Simulation summary

Formula, Space group, Theory, Remark, Result
Tl2BeSe2 (thallium beryllium selenide), "Ibam, No. 72", HSE06+D3, -, cell volume per atom 25 Å^3/atom
ZnTe co-doped with 10^17 cm⁻³ As and 10^17.4 cm⁻³ O and grown at 1000 °C with an anion share of 0.2, -, r2SCAN, "in holes, at the solubility limit", log10 of the maximum achievable doping in cm⁻³ 20.50
GaAl3(AsO4)4, I-4, r2SCAN meta-GGA, -, cell volume per atom 16 Å^3/atom
BaSrScAlPo5, "Cmc21, No. 36", r2SCAN+rVV10, -, cell volume per atom 36 Å^3/atom